Calculated properties

At the DFT (r2SCAN) level, hexagonal SmMgSi (P6̄2m, hexagonal) shows a formation energy of -0.56 eV/atom.
According to r²SCAN+rVV10, CsTbHgSe3 (Cmcm) has a formation energy of -1.47 eV/atom.
At the DFT (r2SCAN) level, trigonal CsLi₂Ti₃₀Mo₆N₃₉ (P3̄, trigonal) shows a formation energy of -1.61 eV/atom.
According to DFT (r2SCAN), orthorhombic MgGaON (Pca2₁, orthorhombic) has a formation energy of -1.68 eV/atom.